First-principles data

the Ni-rich planar antiphase boundary with habit plane (1 0 0) and shift vector 1/2[1 -1 1] in NiAl with the CsCl structure was studied in r2SCAN (remark: not checked against measurements), where its anti-phase boundary energy with μ_Al set to that of elemental aluminum equals 2.694 J m-2. the antiphase boundary on (0 1 1) with displacement vector 1/2[1 0 0] in fluorite NiSi2 was studied in PBEsol (remark: not checked against measurements), where its anti-phase boundary energy equals 0.947 J m-2.